DFT results

## BrI5MnNa2 (I4mm)
r²SCAN results
lowest optical phonon at the zone centre (negative if imaginary): -34.71 cm⁻¹

## Ag3Pd5 (Cmmm), -0.8% uniaxial strain parallel to [010]
HISS results
density of states within about 0.2 eV of the Fermi level: 0.397 states/eV per atom
energy relative to the unstrained cell: 0.343 meV/atom
uniaxial stress, positive in tension: -0.710 GPa

## BaYCuS3 (Cmcm)
PBEsol results
remark: doubtful
static dielectric constant: 15

## Ga2BiSbO8 (Cmmm)
PBEsol results
formation energy: -1.5 eV per atom

## GeSi3VW (Amm2)
r²SCAN results
formation energy: -0.2 eV per atom

## Lu3ScB8 (P6/mmm)
HSE06 results
volume: 11 Å³ per atom

## K2HfWO6 (Fm-3m)
r²SCAN results
calculated band gap: 2.5 eV

## Al3Ga2InSb6 (P3m1)
PBEsol results
volume: 30 Å³ per atom

## GeMn3 (Fm-3m)
HSE06 results
calculated band gap: 0.0 eV
expt.: GeMn3 (phase not stated): band gap = 0 eV (a metal, no gap)

## barium orthostannate (Pbam)
HSE06 results
calculated smallest direct gap: 3.985 eV

## AuBiOSe (Cmme)
OFR2 results
calculated band gap: 0.0 eV

## NNi3Sn (Pm-3m)
HSE06 results
volume: 11 Å³ per atom